Computed values

Q: What does GGA-PBEsol give for the neutral Alᵢ defect in wurtzite AlN in P6₃mc (48-atom supercell) (remark: doubtful: the moment doesn't fit the electron count, so bands are partly filled on this k-mesh)?
A: The calculated widest gap near the Fermi level is 2.008 eV and the calculated gap between filled and empty levels is 0.000 eV.
In the lab, undoped AlN (2H, P63mc) shows a band gap of 6.2 eV (direct).

Q: What does GGA-PBEsol give for a neutral Li interstitial in Cr2O3 in R-3c (40-atom cell)?
A: The largest shift of a host atom is 0.169 Å.

Task: estimate the SevenNet-0 (machine-learned potential) result for a neutral Mg vacancy in MgO in Fm-3m (32-atom cell, O-rich).
Answer: formation energy 2.51 eV

Q: What does LDA give for WMo in Cmme?
A: The density of states within about 0.2 eV of the Fermi level is 0.565 states/eV per atom and the mean Fermi velocity is 7.332 10⁵ m/s.